We ran MACE-MPA-0 (machine-learned potential) on TiSiN2O (Cc) and found that its volume per atom is 14.4 Å3/atom.
We ran PBEsol on In3Ga2AlAsN5 (P3m1) (at 2 GPa) and found that its volume per atom is 14.8 Å3/atom.
We ran PBE on TaWSi2C4 (P3m1) (-2.4% biaxial strain in the (0001) plane) and found that its volume per atom is 11.7 Å3/atom.
We ran PBE+D3(BJ) on molybdenum chromium sulfide (MoCrS4) (P-6m2) and found that its volume per atom is 16.5 Å3/atom.